Calculated properties

crystal  space group  theory  result
SnPdNb6  Cmmm  r²SCAN  optical absorption per unit volume of a small spherical particle in water between 400 and 700 nm 11 μm²/μm³; optical absorption per unit volume of a small spherical particle in water between 700 and 1350 nm 3.6 μm²/μm³
PdAg2LiCl6  P1  HSE  calculated direct band gap 1.74 eV